First-principles data

ordered In0.5Al0.5P (P3m1) was studied in PET-OMAD-S (machine-learned potential), where its lattice thermal conductivity at room temperature, averaged over x, y and z equals 32.85 W/mK, its phonon thermal conductivity perpendicular to the c-axis at room temperature equals 37.16 W/mK, its c-axis phonon thermal conductivity κ_ph at room temperature equals 24.24 W/mK and its mean phonon thermal conductivity κ_ph at room temperature, excluding phonon-isotope scattering equals 32.95 W/mK.
Measurements on BAs (cubic, F-43m) at ambient pressure find a thermal conductivity of 1300 W/(m K). Within PBEsol, cubic BAs (F-43m) (at 10 GPa) is found to have a lattice thermal conductivity at room temperature, averaged over x, y and z of 1223 W/mK and a mean phonon thermal conductivity κ_ph at room temperature, excluding phonon-isotope scattering of 1387 W/mK.